When the (321) facet of Ca₃Ge₄Ir₄ [I4̄3m] is calculated with DFT-r2SCAN, the surface energy is 1.4 J/m2. We ran DFT-HSE06 on a neutral O vacancy in scheelite-type barium molybdate (O-rich regime) and found that its formation energy is 4.9 eV. We ran PBE0 on FeSi17N24 [Pm] and found that its theoretical band gap is 1.7 eV. When Ge₈HfMg₁₆P₃₂Sn₇ [I4̄] is calculated with r2SCANh, the magnetic moment is 0.0 μB/atom. When CaPd4As2 [P42/mnm] is calculated with DFT-r2SCAN, the bulk modulus is 128 GPa. We ran DFT-r2SCAN on Sc2ZrN3 [Immm] and found that its elongation of the equilibrium shape is 1.01, its flatness of the equilibrium shape is 1, its mean surface energy of the equilibrium shape is 1.476 J/m², its formation energy of a 5 nm particle is -1.986 eV per atom and its sphericity of the equilibrium shape is 0.81. When Ca2Au9Zn3 [C2/c] is calculated with DFT-r2SCAN, the shear modulus is 28 GPa and the Young's modulus is 77 GPa. We ran r2SCAN+rVV10 on Cu₂MgSnTe₄ [I4̄2m] and found that its bulk modulus is 50 GPa. We ran DFT-r2SCAN on Lu2Ni2Pb [Cmmm] and found that its density is 11.40 g/cm³, its energy above competing phases is -19 meV/atom, its cohesive energy is 4.65 eV/atom and its states at Fermi level is 0.54 per eV per atom. We ran derived from HSE06, and from the study of self-trapping (r2SCAN, with the carrier's self-interaction removed), with any spin-orbit correction on MgO₅Sn₂ [Cmcm] and found that its theoretical band gap, with any spin-orbit shift, less the depth of the self-trapped hole's level is 1.51 eV. We ran DFT-r2SCAN on the (010) facet of CuSc₂Se [Cmcm] and found that its surface energy is 0.4 J/m2. When the (001) facet of OZnZr₃ [Cmcm] (sites: 1) is calculated with RPA, on RPBE's structures, the adsorption energy of H in the RPA is -1.37 eV. When the (0001) facet of OZr₃ [P6₃22] is calculated with DFT-r2SCAN, the surface energy is 1.9 J/m2. When Ca12V7MoO32 [P1] is calculated with DFT-r2SCAN, the density is 3.62 g/cm³, the energy above competing phases is 14 meV/atom and the cohesive energy is 6.00 eV/atom. When Bi₂PdPt₂ [R3̄m] is calculated with DFT-r2SCAN, the bulk modulus is 120 GPa. We ran r2SCAN+U on Ga₈O₂₄V₇Y [P3̄m1] (remark: the magnetic order is undecided) and found that its largest atomic moment is 1.62 μB, its magnetisation is 0.39 T and its lead of parallel spins over the best other order is 0.0 meV per magnetic atom.